Simulation summary

double perovskite Ba2MgO6Te was studied in r²SCAN+D3, where its crystallographic density D_x equals 6.54 g/cc and its formation energy with respect to competing phases equals -98 meV per atom. double perovskite La2MgMnO6 was studied in r²SCAN, where its crystallographic density D_x equals 6.45 g/cc, its formation energy with respect to competing phases equals -75 meV per atom and its cohesive energy equals 6.18 eV per atom. Within r²SCAN, B4CTa2V (R-3m) is found to have a crystallographic density D_x of 10.66 g/cc, a formation energy with respect to competing phases of 38 meV per atom, a cohesive energy of 7.33 eV per atom and an electronic DOS g(E_F) of 0.40 per eV per atom. BeCaPt (P63/mmc) (nonmagnetic calculation) was studied in r²SCAN, where its crystallographic density D_x equals 7.21 g/cc, its cohesive energy equals 4.60 eV per atom and its electronic DOS g(E_F) equals 0.34 per eV per atom. As measured, AlBiO3 (perovskite, R3c) has a density of 8.201 g/cm³ (from unit-cell volume). Within r²SCAN+rVV10, AlBiO3 (Cm) is found to have a crystallographic density D_x of 8.08 g/cc, a formation energy with respect to competing phases of 36 meV per atom and a cohesive energy of 5.29 eV per atom. Within GGA-PBE, MgPRb (P63/mmc) is found to have a crystallographic density D_x of 2.55 g/cc and a cohesive energy of 2.42 eV per atom. Lu4Mo3O24W3 (P21212) was studied in r²SCAN, where its crystallographic density D_x equals 4.68 g/cc, its formation energy with respect to competing phases equals 0 meV per atom and its cohesive energy equals 6.48 eV per atom. Within r²SCAN+rVV10, BFO (Pnma) is found to have a crystallographic density D_x of 2.45 g/cc, a formation energy with respect to competing phases of -2 meV per atom and a cohesive energy of 6.12 eV per atom. F6Li2MnV (P2/c) was studied in r²SCAN+U, where its crystallographic density D_x equals 3.46 g/cc and its formation energy with respect to competing phases equals 30 meV per atom. Experimentally, B6Ce (Pm-3m) has a density of 4.797 g/cm³. Within GGA-PBE, B6Ce (Pm-3m) (nonmagnetic calculation) is found to have a crystallographic density D_x of 4.89 g/cc, a cohesive energy of 6.49 eV per atom and an electronic DOS g(E_F) of 0.88 per eV per atom. Co6Li11O18 (Fdd2) was studied in r²SCAN+U, where its crystallographic density D_x equals 4.18 g/cc, its formation energy with respect to competing phases equals 44 meV per atom and its electronic DOS g(E_F) equals 0.16 per eV per atom. Within r²SCAN+rVV10, Rb3Sb2 (P4/mbm) is found to have a crystallographic density D_x of 3.63 g/cc, a formation energy with respect to competing phases of 88 meV per atom, a cohesive energy of 2.09 eV per atom and an electronic DOS g(E_F) of 0.44 per eV per atom. Within r²SCAN+rVV10, Cl2F2Sn (I4/mmm) is found to have a crystallographic density D_x of 3.20 g/cc and a cohesive energy of 3.53 eV per atom. Within r²SCAN, O4SiTi (P3121) is found to have a crystallographic density D_x of 2.51 g/cc, a formation energy with respect to competing phases of 81 meV per atom and a cohesive energy of 6.55 eV per atom. NiRuSi2U (P4/nmm) was studied in r²SCAN, where its crystallographic density D_x equals 9.54 g/cc, its cohesive energy equals 5.89 eV per atom and its electronic DOS g(E_F) equals 0.568 per eV per atom. Measurements on Te (P3121) find a cohesive energy of 196.7 kJ/mol (standard enthalpy of atomisation). Measurements on Te (rhombic (as listed), metallic) find a density of 6.25 g/cm³. Within GGA-PBE, Te (I4/mmm) is found to have a crystallographic density D_x of 6.51 g/cc, a formation energy with respect to competing phases of 67 meV per atom, a cohesive energy of 2.35 eV per atom and an electronic DOS g(E_F) of 0.60 per eV per atom. Within r²SCAN+rVV10, AsCaNa (Pnma) is found to have a crystallographic density D_x of 2.94 g/cc and a cohesive energy of 3.15 eV per atom. Within r²SCAN, CoKMnP2 (P4/nmm) is found to have a crystallographic density D_x of 3.76 g/cc and a cohesive energy of 3.71 eV per atom. Au2InNa (P63/mmc) was studied in r²SCAN, where its crystallographic density D_x equals 10.45 g/cc, its formation energy with respect to competing phases equals 47 meV per atom, its cohesive energy equals 2.90 eV per atom and its electronic DOS g(E_F) equals 0.34 per eV per atom. Within r²SCAN, ScFeSi (Pnma) is found to have a crystallographic density D_x of 4.64 g/cc, a formation energy with respect to competing phases of -7 meV per atom, a cohesive energy of 5.06 eV per atom and an electronic DOS g(E_F) of 0.40 per eV per atom. Within r²SCAN, BeNiSi (F-43m) is found to have a crystallographic density D_x of 4.50 g/cc, a formation energy with respect to competing phases of 157 meV per atom, a cohesive energy of 4.62 eV per atom and an electronic DOS g(E_F) of 0.38 per eV per atom. K4VBr6 (Im-3m) was studied in r²SCAN+U+rVV10, where its crystallographic density D_x equals 2.95 g/cc and its formation energy with respect to competing phases equals 52 meV per atom. When F6K2Si (Fm-3m) is measured, the density is 2.67 g/cm³ (hieratite). Within r²SCAN, cubic F6K2Si (Fm-3m) is found to have a crystallographic density D_x of 2.82 g/cc, a formation energy with respect to competing phases of -73 meV per atom and a cohesive energy of 4.71 eV per atom. When CuF6Sr2 (P-4b2) is measured, the density is 4.36 g/cm³ (X-ray density, X-ray powder diffraction). Within GGA-PBEsol, CuF6Sr2 (Cmce) is found to have a crystallographic density D_x of 4.42 g/cc. Ba2HfO6Re (Fm-3m) was studied in r²SCAN, where its crystallographic density D_x equals 8.79 g/cc and its cohesive energy equals 6.49 eV per atom. Mn4ThN4 (I4/m) was studied in r²SCAN+rVV10, where its crystallographic density D_x equals 7.99 g/cc, its formation energy with respect to competing phases equals 77 meV per atom, its cohesive energy equals 5.32 eV per atom and its electronic DOS g(E_F) equals 0.28 per eV per atom. AlO8RbTi3 (Amm2) was studied in r²SCAN, where its crystallographic density D_x equals 3.50 g/cc, its formation energy with respect to competing phases equals 26 meV per atom and its cohesive energy equals 6.34 eV per atom. Within r²SCAN, Nb3Rh (Pm-3n) is found to have a crystallographic density D_x of 9.29 g/cc, a cohesive energy of 6.50 eV per atom and an electronic DOS g(E_F) of 0.56 per eV per atom. CeO6Ti2 (C2/c) was studied in r²SCAN, where its crystallographic density D_x equals 5.20 g/cc, its formation energy with respect to competing phases equals 40 meV per atom and its cohesive energy equals 6.79 eV per atom. SbSn3Zr5 (P63/mcm) was studied in r²SCAN, where its crystallographic density D_x equals 7.69 g/cc, its formation energy with respect to competing phases equals -7 meV per atom, its cohesive energy equals 5.22 eV per atom and its electronic DOS g(E_F) equals 0.40 per eV per atom. Measurements on O3TiZn (R-3) find a density of 5.12 g/cm³ (298 K). hexagonal O3TiZn was studied in r²SCAN+rVV10, where its crystallographic density D_x equals 5.24 g/cc, its formation energy with respect to competing phases equals -4 meV per atom and its cohesive energy equals 5.74 eV per atom. Within r²SCAN, B2Ba2O6Pb (C2/m) is found to have a crystallographic density D_x of 6.07 g/cc, a formation energy with respect to competing phases of 26 meV per atom and a cohesive energy of 5.94 eV per atom.